DFT results

1. magnesium zinc molybdenum nitride (MgZn<sub>2</sub>MoN<sub>4</sub>) [#121]: DFT (r2SCAN) (remark: signs depend on the cell's orientation) SHG coefficient d<sub>14</sub> -23.7 pm/V